[r2SCAN+rVV10] Ag2HgSiSe3S [Cm]: ρ_calc = 6.11 g/cm^3, E_compound − E_competing phases = 42 meV/atom, cohesive energy of the solid = 3.20 eV atom⁻¹
[PBEsol] CsTi3O6 [C2/m] (remark: the magnetic order is undecided): maximum on-site magnetic moment = 0.24 μB, saturation magnetisation μ_0M_s = 0.08 T, modulus of the electron spin polarization P(E_F) = 92 %, FM stabilisation energy against the most favourable competing order = 0.0 meV per magnetic atom
[r2SCAN+rVV10] Sc15KB24 [No. 189]: ρ_calc = 2.96 g/cm^3, E_compound − E_competing phases = 77 meV/atom, cohesive energy of the solid = 6.14 eV atom⁻¹, DOS at the Fermi level = 0.43 per eV per atom
[r2SCAN (on a learned potential's structures, which DFT didn't relax again where its forces were small, with any size correction from that potential's own relaxations)] indium orthovanadate-III, ion: H, by: interstitial, directions: 1 (remark: here with no correction for the supercell's size): interstitial H migration barrier along the lowest-energy path = 0.08 eV
[r²SCAN] TeSeO4 [No. 46]: ΔE_f = -0.90 eV atom⁻¹
[r²SCAN] VAl2LiN4 [No. 121], (110) surface: surface energy = 1.67 J/m^2
[r²SCAN] W3TaC4 [No. 187]: shear modulus = 248 GPa, Young's modulus of elasticity = 609 GPa
[RPBE] KPd4Se2Br4 [P-42m], (001) surface, slab: large (remark: relaxed again to a volume 11% larger than its try's): O adsorption energy (RPBE) = 3.45 eV
[r²SCAN] Au2ZnO4 [No. 70], (131) surface: surface energy = 0.93 J/m^2
[r²SCAN] Al2AsO8P [No. 154]: ρ_calc = 2.98 g/cm^3, E_compound − E_competing phases = 2 meV/atom, cohesive energy of the solid = 5.53 eV atom⁻¹
[RPBE] NiAs-type platinum monobismuthide, (10-10) surface: H adsorption energy (RPBE) = -0.32 eV
[band alignment in G0W0 (on r2SCAN's bands)] Pt2Br3F5 [No. 13], (010) surface: quasiparticle ionisation energy (IE) from G_0W_0 = 9.27 eV, EA (G0W0, most stable surface) = 6.44 eV
[r2SCAN+rVV10] In4SbTe3 [No. 221]: net magnetic moment μ = 0.00 μB/atom
[r2SCAN+rVV10] dipotassium diselenide [No. 189]: ρ_calc = 2.90 g/cm^3, E_compound − E_competing phases = -19 meV/atom, cohesive energy of the solid = 2.92 eV atom⁻¹
[r2SCAN+rVV10] SrTa2Se4 [Pbcm]: shear modulus = 40 GPa, Young's modulus of elasticity = 101 GPa
[r²SCAN] Hf6N [Pmma], (111) surface: surface energy = 2.19 J/m^2
[r²SCAN] Al3Au2AgO6 [No. 63]: shear modulus = 76 GPa, Young's modulus of elasticity = 200 GPa
[r²SCAN] NdAcON [P4/mmm], (001) surface: surface energy = 0.81 J/m^2
[HSE06] Zn4PSeSCl [No. 59]: calculated minimum direct energy gap = 1.97 eV, calculated band gap in the presence of spin-orbit coupling = 1.97 eV, ρ_calc = 4.15 g/cm^3, E_compound − E_competing phases = 22 meV/atom
[revTPSS] Ti5N6 [No. 143], H interstitial: H–host binding energy for a single guest atom = 1.14 eV, relaxation volume Ω_rel of an interstitial hydrogen atom = -0.9 Å³, H-induced change in net cell magnetic moment (one atom added) = 0.00 μB
[r²SCAN] LaSrLiTeO6 [No. 7]: ρ_calc = 6.02 g/cm^3, E_compound − E_competing phases = -14 meV/atom, cohesive energy of the solid = 5.21 eV atom⁻¹
[r2SCAN+rVV10] SbP4O12 [No. 2]: atomic volume = 13.1 Å³/atom
[r2SCAN+rVV10] Zn3(OH)2Se2 [Fdd2]: bulk elastic modulus = 64 GPa
[r2SCAN+rVV10] VSiSe3 [R-3]: ρ_calc = 4.74 g/cm^3, E_compound − E_competing phases = 28 meV/atom, cohesive energy of the solid = 4.29 eV atom⁻¹